formula	space group	theory	CBM effective mass [mₑ]
Cu2InBTe2Se2	#1	HSEsol	0.14